DFT results

Formula	Space group	Theory	Result
silver bismuth fluoride (AgBiF5)	C2/c	r2SCAN	gap slope with pressure 8.2 meV/GPa; calculated gap slope with log volume -0.45 eV; calculated least direct gap slope with log volume -0.75 eV; log moment slope with log volume -0.24; hydrostatic bulk modulus 55.1 GPa
KMoTeO6	P-31c	r2SCAN	energy above hull 92 meV/atom; cohesive energy 4.54 eV/atom; density 4.19 g/cm³; formation energy with spin-orbit coupling -1.668 eV/atom